DFT results

formula	space group	theory	remark	directionally averaged hole effective mass (harmonic mean) [m₀]
Na₂BaMgPNO₈	P3, No. 143	rev-vdW-DF2	doubtful	3.110
CdCu₃SnSiO₈	R3m, No. 160	PBEsol	doubtful: the gap is so narrow that the bands may be inverted	1.881